First-principles data

Crystal & System & Functional & Remark & Quadrupole coupling C_Q of ¹⁷O [MHz] \\
\hline
amorphous Ga-Zn oxide (Ga:Zn = 5:1) & O atom (bonded to 2 Ga and 1 Zn; 3.13 Å from the defect) at an O vacancy (charge +2; the missing O was bonded to 3 Ga; nearest metals Ga at 1.7 Å, Ga at 2.4 Å, Ga at 2.7 Å, Ga at 2.9 Å and Ga at 3.2 Å) & HSE06 on r2SCAN geometries & such values missed their lab check; a learned potential made the glass & 6.43 \\